Calculated properties

## 4H-SiC (P6_3mc), titanium incorporated on the silicon sublattice complexed with carbon on the silicon site (TiSi–CSi), 4H polytype, charge 0, on the Si site with 4 C at 1.88 to 1.89 Å, atom: Ti with 4 C at 1.99 to 2.04 Å, part of the defect
r²SCAN ΔSCF results
remark: such values missed their lab check, which had only other elements
Ti 2p XPS chemical shift vs. Ti on the Si site (q = 0): -0.05 eV
Ti 2p initial-state CLS vs. Ti_Si (q = 0): -0.02 eV
final-state relaxation contribution to the Ti 2p BE shift (reference: Ti on the Si sublattice at charge 0): -0.03 eV

## monoclinic ZrO2(010) sandwiched between TiN(001) electrodes with an excess of 5.5 O atoms/nm², Ti atom (bonded to 1 O at 1.98 Å and 5 N at 2.03 to 2.18 Å; 2.9 Å from the defect's centre; in the electrode's outer plane) at N on O's site (0.7 Å outside the electrode's outer plane) in a stack
PBEsol ΔSCF on r²SCAN geometries results
remark: atoms' shifts narrowly missed their lab check; one small model of the interface; includes a wider rearrangement of the stack; atoms move off their sites
Ti 2p core-level shift relative to the same atom in the defect-free structure: -0.56 eV
Ti 2p core-level shift in the initial-state approximation, with respect to the same atom in the absence of the defect: -0.60 eV
screening part of the defect-induced Ti 2p core-level shift (same atom, with vs. without the defect): 0.04 eV

## tetragonal SrTiO3, osmium incorporated on the titanium sublattice (OsTi), charge +4, atom: Ti with 6 O at 1.92 to 2.01 Å, 5.5 Å from the defect
PBEsol ΔSCF on r²SCAN geometries results
remark: such values missed their lab check, which had only other elements
Ti 2p core-level binding energy shift from the defect-free crystal: 0.12 eV

## m-HfO2, zirconium incorporated on the hafnium sublattice complexed with titanium incorporated on the hafnium sublattice (ZrHf–TiHf), charge 0, atom: Ti with 7 O at 1.89 to 2.31 Å, part of the defect
r²SCAN ΔSCF results
remark: such values missed their lab check, which had only other elements
Ti 2p XPS chemical shift vs. Ti on the Hf site (q = 0): 0.00 eV
Ti 2p initial-state CLS vs. Ti_Hf (q = 0): 0.00 eV
final-state relaxation contribution to the Ti 2p BE shift (reference: Ti on the Hf sublattice at charge 0): 0.00 eV

## metal-insulator-metal stack (amorphous HfO2, Ti3AlC(001) electrodes), Ti atom (bonded to 1 C at 2.12 Å, 4 Al at 2.80 to 3.05 Å and 4 Ti at 2.90 to 2.93 Å; 2.1 Å from the defect's centre; 4.1 Å into the electrode from the electrode's outer plane) at a C vacancy (2.0 Å into the electrode from the electrode's outer plane) in a stack
PBEsol ΔSCF on r²SCAN geometries results
remark: atoms' shifts narrowly missed their lab check; one small model of the interface; the stack's own moments are left out
Ti 2p core-level shift relative to the same atom in the defect-free structure: -0.18 eV
Ti 2p core-level shift in the initial-state approximation, with respect to the same atom in the absence of the defect: -0.10 eV
screening part of the defect-induced Ti 2p core-level shift (same atom, with vs. without the defect): -0.08 eV

## metal-insulator-metal stack (amorphous Al2O3, TiN(001) electrodes, O excess of 5.2 atoms/nm²), Ti atom (bonded to 5 O at 1.75 to 2.18 Å and 1 N at 2.06 Å; bonded to the added O; 1.9 Å into the amorphous Al2O3 from the electrode's outer plane) at interstitial O (1.7 Å into the amorphous Al2O3 from the electrode's outer plane) in a stack
LAK ΔSCF on r²SCAN geometries results
remark: atoms' shifts narrowly missed their lab check; one small model of the interface; the stack has a lower, rebuilt form; includes a wider rearrangement of the stack; atoms move off their sites; a final state screened by an electron from the metal, up to 1 eV under the poorly screened one
Ti 2p core-level shift relative to the same atom in the defect-free structure: 0.46 eV

## rutile TiO2, palladium incorporated on the titanium sublattice (PdTi), charge 0, atom: Ti with 6 O at 1.94 to 1.98 Å, 3.6 Å from the defect
r²SCAN ΔSCF results
remark: such values missed their lab check, which had only other elements
Ti 2p core-level binding energy shift from the defect-free crystal: -0.05 eV
initial-state term of ΔE_B(Ti 2p) (defective minus perfect crystal): -0.06 eV
final-state contribution to the Ti 2p core-level shift relative to the perfect crystal: 0.01 eV

## m-ZrO2, titanium incorporated on the zirconium sublattice complexed with germanium incorporated on the zirconium sublattice (TiZr–GeZr), charge -2, atom: Ti with 7 O at 1.85 to 2.37 Å, part of the defect
HSE06 ΔSCF on r²SCAN geometries results
remark: such values missed their lab check, which had only other elements; less sure, as charge may have moved towards the hole
Ti 2p XPS chemical shift vs. Ti on the Zr site (q = 0): -1.22 eV